PBEsol ΔSCF on r²SCAN+rVV10 geometries gives a Zr atom (bonded to 4 N, and to 2 O of the surface) of intact adsorbed Zr(NMe2)4 on ZrO₂(-111) (monoclinic, hydroxylated, bridging OH at 4.5 nm⁻²) (surface coverage 0.75 nm⁻²) (remark: its lab check passed, but had no case like this; a bond of the surface opens; less sure for a transition metal in a compound) a Zr 3d5/2 relative binding energy (substrate line set to zero) of -0.53 eV.